r2SCAN+rVV10 with HSE06 band edges gives the In_Cd defect in Cu2CdGeTe2Se2 (space group C2, monoclinic) (in the growth that favours it most) an E_f(q = +1, EF = E_VBM) of -0.04 eV and an E_f(q = 0, EF = E_VBM) of 0.74 eV.